Computed values

[hybrid DFT (HSE06)] monoclinic Sr2SO5 (space group C2) (remark: doubtful: it includes the strain energy of another functional's geometry): ΔH_mix relative to SrS3 (Aea2) and SrO3 (Aea2) = -291.1 meV per atom